With r²SCAN+U, we obtain for Cs3Rb3ZnCoO5 [Cm] an enthalpy of formation of -1.36 eV atom⁻¹.

Calculations on K2AgGeCl5 [Cmc21] with r²SCAN+rVV10 yield an enthalpy of formation of -1.45 eV atom⁻¹.

With r²SCAN+U, we obtain for triclinic Ca<sub>2</sub>MgCr<sub>2</sub>O<sub>8</sub>·2H<sub>2</sub>O [P-1] an enthalpy of formation of -2.13 eV atom⁻¹.

With r²SCAN+rVV10, we obtain for monoclinic RbGeSbSe<sub>3</sub> [P2<sub>1</sub>/m] an enthalpy of formation of -0.59 eV atom⁻¹.

With r²SCAN+rVV10, we obtain for RbGeTaSe5 [P-1] an enthalpy of formation of -0.83 eV atom⁻¹.

With r²SCAN+U+rVV10, we obtain for monoclinic WK<sub>3</sub>Br<sub>2</sub>Cl<sub>6</sub> [C2/m] an enthalpy of formation of -1.47 eV atom⁻¹.

Calculations on hexagonal PrCeH<sub>2</sub>Cl<sub>4</sub> [P-6m2] with r²SCAN+rVV10 yield an enthalpy of formation of -2.08 eV atom⁻¹.

Calculations on rhombohedral Mg<sub>9</sub>La<sub>2</sub>Ba [R-3m] with r2SCAN yield an enthalpy of formation of -0.10 eV atom⁻¹.

Calculations on rhombohedral AlAu<sub>6</sub>MgBa<sub>2</sub> [R-3m] with r2SCAN yield an enthalpy of formation of -0.64 eV atom⁻¹.

With r2SCAN, we obtain for SnSbF6 [Fm-3m] an enthalpy of formation of -2.34 eV atom⁻¹.

With r2SCAN, we obtain for orthorhombic InAuTi<sub>2</sub> [Pmmn] an enthalpy of formation of -0.40 eV atom⁻¹.

With r²SCAN+U, we obtain for orthorhombic AmCoCu<sub>2</sub>Ba<sub>2</sub>O<sub>7</sub> [Pmm2] an enthalpy of formation of -2.08 eV atom⁻¹.